formula  case  functional  remark  result
the aqueous cleavage of the Si-Br bond of SiH2(SiH3)-Br (a cluster model of silicon after a halogen's etch) by acid hydrolysis with H3O⁺  3 further explicit waters, etchant at 1 mol/L, associative path  ωB97M-V/SMD//B3LYP-D4  this method missed its lab check; probably too high, as the hydronium must stay beside the bond  electronic energy of the entrance-channel complex relative to the separated-reactant asymptote -22.1 kJ/mol; Eel(adduct intermediate) − Eel(separated reactants) -22.4 kJ/mol; relative electronic energy of transition state 2 (Si-Br scission and H transfer, separated reactants as zero) -9.7 kJ/mol; product complex (PC) electronic energy relative to infinitely separated reactants -19.5 kJ/mol
Si–Si bond cleavage in the silicon cluster model Si(SiH3)(OH)2-SiH3 by HF and acetic acid in aqueous solution  associative mechanism, 3 additional explicit waters, preformed etchant complex at 1 mol/L  ωB97M-V/SMD//B3LYP-D4  this method missed its lab check  electronic energy of the entrance-channel complex relative to the separated-reactant asymptote -43.8 kJ/mol; electronic energy of transition state 1 (silicon–fluorine bond formation) referenced to the infinitely separated reactants -24.6 kJ/mol; Eel(adduct intermediate) − Eel(separated reactants) -33.1 kJ/mol; electronic energy of the second transition state relative to the separated reactants (Si-Si breaks and 2 H transfers) 9.3 kJ/mol; product complex (PC) electronic energy relative to infinitely separated reactants -174.6 kJ/mol
aqueous cleavage of the Si-O bond of Si(OH)3-OAl(OH)3⁻ (a cluster model of a silicate of Al) by HF  3 extra explicit H2O, [etchant] = 1 M, associative pathway  ωB97M-V/SMD//B3LYP-D4  this method missed its lab check; includes the metal's uptake of water; the metal may hold too few waters; forms with a further bridge, which can be much lower, were left out  electronic energy of the entrance-channel complex relative to the separated-reactant asymptote -79.9 kJ/mol; electronic energy of transition state 1 (silicon–fluorine bond formation) referenced to the infinitely separated reactants -36.8 kJ/mol; ΔE_elec of the first intermediate (adduct) vs. separated reactants -45.6 kJ/mol; second-step (2 H transfers) transition-state electronic energy relative to the reactants at infinite separation -11.7 kJ/mol; electronic energy of the adduct intermediate IM2 with respect to the separated reactants -61.1 kJ/mol; electronic energy change from the separated reactants to transition state 3 (Si-O bond dissociation) -50.0 kJ/mol
the aqueous cleavage of the Zn-O bond of Zn(OH)(H2O)2-OGa(OH)2(H2O) (a cluster model of an oxide of In, Ga, Zn or Sn, such as IGZO or ITO) by F⁻  3 further explicit waters, etchant at 1 mol/L, a path on which the metal first binds the new group  ωB97M-V/SMD//B3LYP-D4  this method missed its lab check; includes the metal's uptake of water; the metal may hold too few waters; forms with a further bridge, which can be much lower, were left out  electronic energy of the entrance-channel complex relative to the separated-reactant asymptote -74.6 kJ/mol; electronic energy of transition state 1 (zinc–fluorine bond formation) referenced to the infinitely separated reactants -62.4 kJ/mol; electronic energy change from separated reactants to the intermediate in which the metal has gained a ligand other than water and the bond is still intact -86.0 kJ/mol; relative electronic energy of TS2 (Zn-O scission, separated reactants as zero) -57.9 kJ/mol; product complex (PC) electronic energy relative to infinitely separated reactants -69.2 kJ/mol
the aqueous oxidation of the Si-Ge bond of SiH2(OH)-GeH3 (a cluster model of SiGe) by HO2⁻  3 further explicit waters, etchant at 1 mol/L, multistep oxidation  ωB97M-V/SMD//B3LYP-D4  this method missed its lab check  electronic energy of the entrance-channel complex relative to the separated-reactant asymptote -67.7 kJ/mol; electronic energy of transition state 1 (silicon–oxygen bond formation) referenced to the infinitely separated reactants -40.8 kJ/mol; Eel(adduct intermediate) − Eel(separated reactants) -67.8 kJ/mol; electronic energy of the second transition state relative to the separated reactants (Ge-O forms, Si-Ge breaks, O-O breaks and H transfer) -42.2 kJ/mol; product complex (PC) electronic energy relative to infinitely separated reactants -524.3 kJ/mol
reaction of the OH⁻ anion with Ge(GeH3)2(OH)–SiH3 (model compound for SiGe) that cleaves the Ge–Si linkage in water  3 extra explicit H2O, [etchant] = 1 M, associative pathway  ωB97M-V/SMD//B3LYP-D4  this method missed its lab check  electronic energy of the entrance-channel complex relative to the separated-reactant asymptote -53.8 kJ/mol; TS1 electronic energy relative to infinitely separated reactants (Ge-O bond forming, H transferring) -27.3 kJ/mol; ΔE_elec of the first intermediate (adduct) vs. separated reactants -37.9 kJ/mol; relative electronic energy of TS2 (Ge-Si scission, separated reactants as zero) 17.8 kJ/mol; electronic energy of IM2 (bond cleaved, new group attached to the centre) with respect to the isolated reactants 10.4 kJ/mol; electronic energy of TS3 (H transfer) relative to the separated reactants 37.3 kJ/mol
Si-O bond breaking by H3PO4(aq) in SiO2 modeled as a Si(OSiH3)2(OH)-OH cluster  3 extra explicit H2O, [etchant] = 1 M, associative pathway  ωB97M-V/SMD//B3LYP-D4  this method missed its lab check  electronic energy of the entrance-channel complex relative to the separated-reactant asymptote -53.6 kJ/mol; electronic energy of transition state 1 (silicon–oxygen bond formation) referenced to the infinitely separated reactants -25.1 kJ/mol; ΔE_elec of the first intermediate (adduct) vs. separated reactants -30.9 kJ/mol; second-step (H transfer) transition-state electronic energy relative to the reactants at infinite separation -11.9 kJ/mol; electronic energy of the adduct intermediate IM2 with respect to the separated reactants -24.5 kJ/mol; electronic energy change from the separated reactants to transition state 3 (Si-O bond dissociation) -13.8 kJ/mol
the aqueous cleavage of the Si-O bond of Si(OSiH3)3-OH (a cluster model of SiO2) by H3PO4 with H3O⁺  3 further explicit waters, etchant at 1 mol/L, its parts already together, associative path  ωB97M-V/SMD//B3LYP-D4  this method missed its lab check  electronic energy of the entrance-channel complex relative to the separated-reactant asymptote -37.6 kJ/mol; TS1 electronic energy relative to infinitely separated reactants (Si-O bond forming, H transferring) -6.0 kJ/mol; Eel(adduct intermediate) − Eel(separated reactants) -24.0 kJ/mol; relative electronic energy of TS2 (Si-O scission, separated reactants as zero) -11.6 kJ/mol; product complex (PC) electronic energy relative to infinitely separated reactants -53.8 kJ/mol
aqueous cleavage of the In-N bond of [In(OH)3-NH2]⁻ (a cluster model of InN in an alkali) by water  3 extra explicit H2O, pure water, hydrolysis reaction  ωB97M-V/SMD//B3LYP-D4  this method missed its lab check; includes the metal's uptake of water; the metal may hold too few waters  electronic energy of the entrance-channel complex relative to the separated-reactant asymptote -121.4 kJ/mol; relative electronic energy of the In–N cleavage transition state (separated reactants as zero) -85.6 kJ/mol; product complex (PC) electronic energy relative to infinitely separated reactants -94.3 kJ/mol
Si-Si bond cleavage in Si(SiH3)F2-SiH3 (a cluster model of silicon) by NH3 in aqueous solution  3 extra explicit H2O, [etchant] = 1 M, associative pathway  ωB97M-V/SMD//B3LYP-D4  this method missed its lab check  electronic energy of the entrance-channel complex relative to the separated-reactant asymptote -35.0 kJ/mol; electronic energy of the first transition state relative to the separated reactants (Si-N forms and Si-O forms) -5.2 kJ/mol; ΔE_elec of the first intermediate (adduct) vs. separated reactants -40.3 kJ/mol; relative electronic energy of TS2 (Si–Si scission, separated reactants = 0) 19.0 kJ/mol; electronic energy of IM2 (bond cleaved, new group attached to the centre) with respect to the isolated reactants 14.0 kJ/mol; E_rel of TS3 (2 H transfers, electronic energy, zero at isolated reactants) 21.6 kJ/mol
aqueous Si-H hydrolysis of the SiGeSn model cluster Si(SiH3)(SnH3)(OH)-H by H2O  direct pathway with no adduct intermediate, in pure water, 3 extra water molecules treated explicitly  ωB97M-V/SMD//B3LYP-D4  this method missed its lab check  electronic energy of the entrance-channel complex relative to the separated-reactant asymptote -36.6 kJ/mol; electronic energy of the transition state relative to the separated reactants (Si-O forms, Si-H breaks and 3 H transfers) 71.7 kJ/mol; product complex (PC) electronic energy relative to infinitely separated reactants -84.6 kJ/mol
the aqueous cleavage of the Si-N bond of SiF3-NHSiH3 (a cluster model of silicon nitride) by acetic acid  3 further explicit waters, etchant at 1 mol/L, associative path  ωB97M-V/SMD//B3LYP-D4  this method missed its lab check  electronic energy of the entrance-channel complex relative to the separated-reactant asymptote -30.4 kJ/mol; ΔE_elec of the first intermediate (adduct) vs. separated reactants -49.9 kJ/mol; second-step (H transfer) transition-state electronic energy relative to the reactants at infinite separation -46.1 kJ/mol; electronic energy of the adduct intermediate IM2 with respect to the separated reactants -51.2 kJ/mol; electronic energy of TS3 (H transfer) relative to the separated reactants -44.6 kJ/mol; third-intermediate (adduct) electronic energy relative to the reactants at infinite separation -79.9 kJ/mol